Computed values

PET-OMAD-S (machine-learned potential) gives the TiSnSe4(110) surface in Imma (10.4 Å slab) a surface energy of 0.30 J/m².
PBEsol gives the ordered Ta0.5Nb0.5N(100) surface in Imm2 (5.9 Å slab) a work function of 4.26 eV.
rVV10 gives the point defect V_C^{0} (site 1 of 2) in graphite (C) in P6_3/mmc (48-atom supercell) a mean outward shift of the defect site's first shell of neighbours of 0.026 Å and a largest shift of a host atom of 0.032 Å.
PBEsol predicts that MgCdHgO3 in Cm has a volume of 15.0 Å³ per atom.
LDA gives the (100) surface of orthorhombic NiGe in Pnma (13.3 Å film) a density of states within about 0.2 eV of the Fermi level of 0.462 states/eV per atom.
LDA predicts that the point defect Ge_B in AlBSb2 in R3m (substituted fraction x = 1/7) (remark: doubtful: it includes the strain energy of another functional's geometry) has a substitution energy of -0.92 eV.
PBE gives the rock-salt AgCl(001) surface (16.8 Å slab) a surface energy of 0.12 J/m².
PBE predicts that the Al4BiAs2Sb(11-20) surface in R3m (4.3 Å slab) has a mean distance to the nearest neighbour of 2.495 Å, a distance between the film's outermost nuclei of 3.193 Å and a shortest distance between two atoms of 2.420 Å.